{"compound": "baddeleyite-type HfO2", "system": "C_O–Nb_Hf, charge +2, spin 1/2, on the O site with 3 Hf at a mean 2.08 Å, about C1 symmetry, nucleus: O with 1 Nb at 2.13 Å and 3 Hf at 2.13 to 2.33 Å, 2.76 Å from the atom with the most spin", "method": "HSE", "net p spin on the atom (in its PAW sphere) [electrons]": 0.011}